Computed values

- atomic F adsorbed on fluorinated rutile TiO2(110), with 5.2 terminal F and 5.2 bridging F per nm², coverage 0.87 per nm²: ωB97M-V//r²SCAN+rVV10 (remark: not checked against measurements; depends on the slab's thickness; the surface is metastable, as it has a lower form; a bond of the surface opens) adsorbate binding energy Eb (more negative = stronger binding) -1.86 eV, ΔE_ads relative to ½ F2(g) -1.05 eV
- Si-terminated fluorite CoSi2(111) with one adsorbed Cl atom per cell, cut with its top layer 0.77 Å above the next (Co) layer, 147 Å² surface cell: r²SCAN mean Co-Cl nearest-neighbour distance for bonds between added atoms and the substrate 2.41 angstrom, mean Si-Cl nearest-neighbour distance for bonds between added atoms and the substrate 2.16 angstrom
- reaction Mo((CH3)3CN)2(N(CH3)2)2* → Mo(CH3C(CH2)(CH3)N)((CH3)3CN)(N(CH3)2)2* + H* on Mo(110) precovered with 1.1 (CH3)3CN per nm², 1.75 nm² cell: r²SCAN+rVV10//rev-vdW-DF2 (remark: the same calculation in rev-vdW-DF2 missed its lab check on clean surfaces' barriers) ETS − E(gas-phase reactant) -3.99 eV, coverage-induced shift of the transition-state energy from its clean-surface value, both relative to the gas phase 0.48 eV
- InGaZnO4 in the amorphous phase, Zn atom (bonded to 5 O at 1.93 to 2.22 Å), defect-free, quenched sample 8: LAK on r²SCAN geometries (remark: such values missed their lab check; a learned potential made the glass) ⁶⁷Zn quadrupole coupling constant (C_Q) -25.0 MHz
- polar o-phase of HfO2 (Pca2₁), (101) film at +1% biaxial strain, lowest unconstrained path found for polarization reversal in 32 formula units: HSE06 on r²SCAN+rVV10 geometries calculated band gap Eg (at the transition state) 6.12 eV
- gaseous SiMe3(NHMe)⁺, doublet, cation of: trimethyl(methylamino)silane: ωB97X-D3(BJ) Si Hirshfeld charge 0.48 e, least positive methyl ligand charge (Hirshfeld) 0.00 e, Hirshfeld charge per methyl ligand (most positive value) 0.01 e, Hirshfeld charge on the methylamido ligand 0.50 e, Hirshfeld ρs(Si) 0.04, lowest net spin Nα − Nβ on one Me ligand (Hirshfeld partitioning) 0.00
- α-alumina, H interstitial next to a H interstitial, charge +2: r²SCAN (remark: such values missed their lab check, which had only other elements) initial-state Al 2p core-level binding energy shift relative to the pristine crystal for an atom 1.5 Å from the defect center 1.10 eV, initial-state Al 2p core-level binding energy shift relative to the pristine crystal for an atom 2.6 Å from the defect center 0.95 eV, initial-state Al 2p core-level binding energy shift relative to the pristine crystal for an atom 3.0 Å from the defect center 0.82 eV, initial-state Al 2p core-level binding energy shift relative to the pristine crystal for an atom 3.5 Å from the defect center 0.54 eV, initial-state Al 2p core-level binding energy shift relative to the pristine crystal for an atom 3.6 Å from the defect center 0.55 eV, initial-state Al 2p core-level binding energy shift relative to the pristine crystal for an atom 5.0 Å from the defect center 0.81 eV
- a (111) superlattice of rock-salt MgO and CaO, 1 and 1 cation planes in turn, stress-free, space group R-3m: r²SCAN+rVV10 (remark: not checked against measurements) O character of the VBM 0.98, fractional contribution of calcium to the conduction band edge 0.90, fractional contribution of oxygen to the conduction band edge 0.08
- β-Si3N4(0001) with surface group densities of 6.0 nm⁻² for NH2 and 6.0 nm⁻² for NH, etch step (*N)2(*NH)Ti(NH2) + HCl(g) → (*N)2(*NH)TiCl + NH3(g) (HCl replacing NH2; Ti in place of the reacting Si atom), 1.50 nm² cell: r²SCAN+rVV10 (remark: the saddle covers only a later part of the step) μ⊥(TS) − μ⊥(initial surface) per cell, positive toward the vacuum -0.33 e Å
- RuCl2(CO)2 + H2 → RuH2Cl2(CO)2 (gas phase, oxidative addition): ωB97X-D3(BJ) (remark: a species has a lower, rearranged form) reaction entropy ΔSr (298 K, 1 bar) -118.6 J/(mol K), ΔZPE of reaction 16.3 kJ/mol
- α-cristobalite SiO2(101) surface with 4.9 single silanols/nm², etch step (*O)Si(CH3)3 + HCl(g) → *OH + SiCl(CH3)3(g) (HCl breaking the last Si-O back bond), 1.63 nm² cell: r²SCAN+rVV10 d(O–H) of the new bond in the product 0.97 angstrom
- reaction O2* → 2 O* on Ir(111) precovered with 1.2 (MeCp) per nm², 1.61 nm² cell: optB88-vdW//rev-vdW-DF2 (remark: the same calculation in rev-vdW-DF2 missed its lab check on clean surfaces' barriers) reaction barrier measured from the adsorbed reactant 0.06 eV, reverse activation energy relative to the separately adsorbed products 2.30 eV
- reaction RuCl2(CO)3(g) + e⁻ → RuCl2(CO)2⁺(g) + CO(g) + 2e⁻: PBE0-D3(BJ)//ωB97X-D3(BJ) (remark: not checked against measurements; a ground state's spin is unsure) thermochemical threshold Eth(0 K) 10.75 eV
- gas-phase reaction Ru(PhEt)(cod) → Ru(cod) + PhEt, PhEt: ethylbenzene, cod: 1,5-cyclooctadiene: ωB97M(2)//PBE0-D3(BJ) (remark: not checked against measurements; far from the other functionals) bond strength as the dissociation enthalpy at T = 298 K 308.6 kJ/mol
- HfOsP (P-62m), r2SCAN structure: HSE06 + Boltzmann transport with a constant mean free path (remark: the same calculation in r2SCAN missed its lab check; so anisotropic that a polycrystal's value can lie far from the mean) Hall carrier density at 295 K from the absolute value of the average Hall coefficient 1.00 ×10²² cm⁻³, Hall mobility per nanometre of carrier mean free path (T = 295 K) 3.53 cm²/Vs
- the gas-phase silylation Rh(acac)3 + SiH4 → Rh(SiH3)(acac)2 + Hacac, Hacac: acetylacetone (enol), acac: acetylacetonate: PW6B95-D3(BJ)//ωB97X-D3(BJ) (remark: not checked against measurements) ΔH of reaction at 298 K -10.0 kJ/mol
- the gas-phase reaction MoOF4 + Si(NH2)(OSiH3)3 → MoO(NHSi(OSiH3)3)F3 + HF, second reactant: a molecular model of an amino group on oxide; surface modeled: silicon oxynitride: PW6B95-D3(BJ)//ωB97X-D3(BJ) (remark: not checked against measurements) enthalpic barrier at 298 K from infinitely separated reactants along the singlet reaction path 17.2 kJ/mol
- step in which adsorbed CH3CH and adsorbed O react to give adsorbed CH2CH and adsorbed OH on Ru(10-15): rev-vdW-DF2 r(C···H) of the scissile bond in the transition structure 1.50 angstrom, r(H···O) of the newly forming bond in the transition structure 1.27 angstrom, abs(ν_imag) at the TS, rigid slab 1435 cm⁻¹, net QTAIM charge on the adsorbate in the transition state -0.98 e, zero-point energy correction to the forward activation energy -0.11 eV
- gaseous GeCl3(NHtBu)⁻, doublet, anion of: (tert-butylamino)trichlorogermane: ωB97X-D3(BJ) zero-point vibrational energy 3.853 eV
- gas-phase reaction Al(C2H5)2(hfac) → Al(C2H5)2 + hfac, hfac: hexafluoroacetylacetonate: CCSD(T)//PBE0-D3(BJ) (remark: not checked against measurements) molar reaction enthalpy at 298 K 585.3 kJ/mol
- MoO2(NH)Br* on the Mo/N-terminated β-Mo2N(001) surface: rev-vdW-DF2 (remark: this method missed its lab check; the program warned about an electronic state) formation energy referenced to solid Mo and gas-phase HBr, NH3, H2O and H2 -4.70 eV
- CaCo2Si2 (I4/mmm), r2SCAN structure: LAK ρλ along the a axis at constant λ 19.0 ×10⁻¹⁶ Ω m², resistivity–mean free path product for transport along c, constant-λ approximation 12.7 ×10⁻¹⁶ Ω m², constant-mean-free-path ρλ (harmonic mean over the three principal axes) 16.3 ×10⁻¹⁶ Ω m²
- zinc-blende gallium phosphide (F-43m, No. 216), Zr-on-Ga substitution, charge +1, no free-carrier scattering, 1e20 defects/cm³: HSE06 (partly with r²SCAN force constants) + T-matrix and Boltzmann transport (remark: the same calculation in r2SCAN missed its lab check on dopants that give free carriers; the defect's scattering is probably a little low; from a small supercell, whose images affect the defect strongly) loss of lattice thermal conductivity (LTC) at 300 K 65 %, additional thermal resistivity at 300 K 16 m K/kW
- a free-standing (010) film of 12 cation layers cut from monoclinic (P21/c) Hf0.5Zr0.5O2, Hf and Zr in alternate planes, bare: r²SCAN+rVV10 (remark: not checked against measurements) ⟨dM–O⟩ for μ_2-O at the higher-E_vac surface 1.98 angstrom, avg. O Bader charge (bound to 2 cations, higher-E_vac face) -1.24 e, ⟨dM–O⟩ for μ_4-O at the higher-E_vac surface 2.23 angstrom, avg. O Bader charge (bound to 4 cations, higher-E_vac face) -1.37 e
- adsorbed WF6 + adsorbed H → adsorbed WF5 + adsorbed HF on Si-terminated tetragonal WSi2(112): RPBE//rev-vdW-DF2 (remark: this method puts whole depositions too far uphill) reaction energy with each species adsorbed separately 0.95 eV
- ZrO2:Mg (Pca2₁, 3.12% cation-site substitution, 1.56% of O sites vacant for charge balance), (001) film at -1% biaxial strain, one quasi-random Zr31MgO63 cell, single domain, axis 1 the long one and 3 along the polarization as counted from fluorite: GGA-PBEsol (remark: not checked against measurements) piezoelectric constant e33 -1.04 C/m², piezoelectric constant e31 -0.88 C/m², piezoelectric constant e32 -1.72 C/m², piezoelectric constant e15 -0.12 C/m², piezoelectric constant e24 0.83 C/m²
- Al (Fm-3m), intrinsic stacking fault on (111), under 2% tensile biaxial strain in the plane: RPBE on r²SCAN geometries (remark: not checked against measurements) fault energy per unit area 122 mJ/m²
- gas-phase dissociative ionization e⁻ + Rh(MeCp)(C2H4) → Rh(MeCp) + C2H4⁺ + 2 e⁻: PBE0-D3(BJ)//ωB97X-D3(BJ) (remark: not checked against measurements) thermochemical threshold Eth(0 K) 12.17 eV
- gaseous SbS, name: antimony monosulfide: ωB97M-V//ωB97X-D3(BJ) Sb 5p character of the excess-electron orbital in the relaxed anion 67 %, S 3p character of the excess-electron orbital in the relaxed anion 31 %, root-mean-square radius of the excess electron's orbital at the optimized anion geometry 2.1 angstrom
- homogeneous gas reaction in which SiH(CH3)3 and Zn(C2H5)2 swap ligands to yield Si(CH2CH3)(CH3)3 and ZnH(C2H5): transition-state theory with Eckart tunneling on ωB97M-V//ωB97X-D3(BJ) (remark: not checked against measurements) log10 per-collision reaction probability (HPL, 100 °C) -26.2, log10 per-collision reaction probability (HPL, 200 °C) -22.0, log10 per-collision reaction probability (HPL, 300 °C) -19.2, log10 per-collision reaction probability (HPL, 400 °C) -17.3
- amorphous phase of In-Ga-Zn-O with 1:1:2 cation stoichiometry, O atom (bonded to 1 In, 1 Ga and 1 Zn at 1.86 to 2.19 Å), defect-free, quenched sample 4: LAK on r²SCAN geometries (remark: such values missed their lab check; a learned potential made the glass; the sign means little, as η is near 1) ¹⁷O quadrupolar coupling constant C_Q -2.90 MHz
- Si-Si bond breaking by H2O with the aid of F⁻(aq) for silicon modeled as a SiH2(SiH3)-SiH3 cluster, 3 further explicit waters, etchant at 1 mol/L, direct path with no adduct: LC-ωPBE-D3(BJ)/SMD//B3LYP-D4 (remark: this method missed its lab check) relative Gibbs energy of the pre-reactive complex (25 °C, separated reactants as zero) 29.7 kJ/mol, G(intermediate) − G(separated reactants) at 25 °C (bond broken, new group on the center) 115.8 kJ/mol, relative free energy of the second transition structure (H transfer) at 25 °C, with the sum of the isolated reactants set to zero 117.5 kJ/mol, Gibbs free energy of the product complex relative to the separated reactants at 25 °C -27.8 kJ/mol